CoSi2(111) slab with one Zr atom substituted at the Co site 3.8 Å below its Si-terminated surface, Zr moves off-site on relaxation; RPBE on rescaled rev-vdW-DF2 geometries (remark: the same calculation in rev-vdW-DF2 missed its lab check on pure metals; the thin clean slab is slightly more stable with its upper planes slid; a host atom moved far off its site); Zr_Co defect formation energy (μ_Zr from solid Zr, μ_Co from ferromagnetic bulk Co): 1.67 eV
one Al atom in Ti(0001) (substitutional site, top surface layer); BEEF-vdW on rescaled rev-vdW-DF2 geometries (remark: the same calculation in rev-vdW-DF2 missed its lab check on pure metals; magnetic, but relaxed without spin); formation energy of substitutional Al on the Ti site (referenced to the elemental solids): -1.31 eV; seg. energy (ref. like site at depth 4.5 Å, negative favors this site): -0.32 eV
one Cu atom in Nb(110) (substitutional site, top surface layer); RPBE on rescaled rev-vdW-DF2 geometries (remark: the same calculation in rev-vdW-DF2 missed its lab check on pure metals); formation energy of substitutional Cu on the Nb site (referenced to the elemental solids): -0.05 eV; seg. energy (ref. like site at depth 4.6 Å, negative favors this site): -0.42 eV
Mo3Si(110) slab with one W atom substituted at the Mo site 0.6 Å below its Si-terminated surface; RPBE on rescaled rev-vdW-DF2 geometries (remark: the same calculation in rev-vdW-DF2 missed its lab check on pure metals); formation energy of substitutional W on the Mo site (referenced to the elemental solids): 0.39 eV; seg. energy (ref. like site at depth 4.1 Å, negative favors this site): 0.05 eV
Al3Ti(110) slab with one Si atom substituted at the Ti site 4.0 Å below its Al-terminated surface, Si moves off-site on relaxation; RPBE on rescaled rev-vdW-DF2 geometries (remark: the same calculation in rev-vdW-DF2 missed its lab check on pure metals); formation energy of substitutional Si on the Ti site (referenced to the elemental solids): 2.01 eV
P in place of one Si atom 2.7 Å below the Si-terminated hexagonal MoSi2(10-11) surface; r²SCAN+rVV10 on rescaled rev-vdW-DF2 geometries (remark: the same calculation in rev-vdW-DF2 missed its lab check on pure metals); formation energy of substitutional P at the Si site relative to PH3(g) − 3/2 H2(g) and Si(s): 0.05 eV; seg. energy (ref. like site at depth 4.5 Å, negative favors this site): -0.09 eV
Mo at an Ti site in a-Ru50Ti50, average over sites; PBEsol on r²SCAN geometries (remark: not checked against measurements; a learned potential made the glass; only 1 site gave a value); substitutional defect formation energy (bulk Mo and bulk Ti reservoirs): 1.05 eV
Hf_Ru in Ru(10-10) (site depth 0.7 Å); rev-vdW-DF2 (remark: this method missed its lab check on pure metals); formation energy of substitutional Hf on the Ru site (referenced to the elemental solids): -1.59 eV; seg. energy (ref. like site at depth 4.6 Å, negative favors this site): -0.87 eV
N_Mo in Mo(100) (site depth 3.0 Å), N moves off-site on relaxation; r²SCAN+rVV10 on rescaled rev-vdW-DF2 geometries (remark: the same calculation in rev-vdW-DF2 missed its lab check on pure metals); formation energy of substitutional N at the Mo site relative to NH3(g) − 3/2 H2(g) and Mo(s): 2.40 eV; seg. energy (ref. like site at depth 4.6 Å, negative favors this site): -0.32 eV
Mo in place of one Al atom in the top plane of the Al/Ir-terminated IrAl(110) surface; rev-vdW-DF2 (remark: this method missed its lab check on pure metals); formation energy of substitutional Mo on the Al site (referenced to the elemental solids): 2.39 eV; seg. energy (ref. like site at depth 4.4 Å, negative favors this site): -1.01 eV
Br_Cu in Cu(100) (site depth 5.4 Å); BEEF-vdW on rescaled rev-vdW-DF2 geometries (remark: the same calculation in rev-vdW-DF2 missed its lab check on pure metals); reaction energy for substituting Br for Cu, consuming HBr(g) and yielding ½ H2(g) and Cu(s): 2.16 eV
Ru at an Zr site in a-Ni50Zr50, average over sites; RPBE on r²SCAN geometries (remark: not checked against measurements; a learned potential made the glass; only 2 sites gave a value); substitutional defect formation energy (bulk Ru and bulk Zr reservoirs): 0.09 eV